Simulation summary

At the PBE+D3 level, the (100) Al1 B1 P2 surface [No. 12] (17.6 Å film) shows a work function Φ of 5.51 eV. According to r²SCAN, the (100) Ge3 La1 Rh1 surface [No. 107] (4.4 Å film) has a work function Φ of 4.24 eV. At the PBE level, the (010) ordered Ta$_{0.5}$Nb$_{0.5}$As$_{0.5}$P$_{0.5}$ surface [No. 7] (4.8 Å film) shows a work function Φ of 4.57 eV. According to r2SCAN+rVV10, the (110) Heusler Ni$_2$MnSn surface (4.2 Å film) has a work function Φ of 4.46 eV.